Computed values

Li4Si2TeSe4S (Cm)
functional: PET-OMat-S+D3(BJ) (machine-learned potential)
formation energy: -0.86 eV/atom